Simulation summary

film of Cu3Al (021) on SrF2 (111); r2SCAN+rVV10; shortest interatomic distance across the interface 1.83 Å; interface dipole (ID) 1.34 eV
Cr3N2 in No. 167; r2SCAN+rVV10; formation enthalpy -0.51 eV atom⁻¹
1L WSe2 in contact with NbSe2; r2SCAN+rVV10 with HSE06 band edges (remark: this method failed a lab check: a barrier's change between two contacts, against spectra); φ_Bn 1.83 eV; φ_Bp -0.0834 eV
film of LaN (100) on RbLaO2 (0001), fit 2; r2SCAN+rVV10; interfacial work of separation 0.213 J/m2; shortest interatomic distance across the interface 3.41 Å; interface dipole (ID) 0.712 eV
P63mc InN(11-20) on Pmc21 InGaN2(100) [wurtzite (11-20)]; r2SCAN+rVV10 with HSE06 band edges; VBO (InN − InGaN2) 0.0675 eV; CBO (InN − InGaN2) -0.842 eV
Fm-3m Co2FeAl(100) on Fm-3m LiBr(100); r2SCAN+rVV10 (remark: this method failed a lab check: work of separation); interfacial work of separation 0.526 J/m2
CaPdO3 in No. 62; r2SCAN; D_calc 5.65 g cm⁻³; energy above the convex hull of competing phases 41 meV/atom; E_coh 4.59 eV atom⁻¹
Fm-3m ScS(100) on Fm-3m Ac(100); r2SCAN+rVV10; interfacial work of separation 1.14 J/m2; shortest interatomic distance across the interface 3.02 Å; contact potential difference (CPD) 0.114 eV
HfTa2 in No. 139; r2SCAN; magnetic moment per atom 0.00 μB per atom
film of Zr (10-10) on LaBO3 (101); r2SCAN+rVV10; shortest interatomic distance across the interface 2.35 Å; interface dipole (ID) 2.08 eV
Rb3LiGe9 in No. 75; r2SCAN; K_0 12 GPa
film of Zr2N2S (0001) on RbTbS2 (0001); r2SCAN+rVV10; interfacial work of separation 0.271 J/m2; shortest interatomic distance across the interface 3.07 Å; interface dipole (ID) 2.43 eV